Simulation summary

monoclinic K<sub>2</sub>GeBr<sub>6</sub> (P2<sub>1</sub>/c); PBE+D3(BJ); E − E(P4/mnc): -0.420 meV atom⁻¹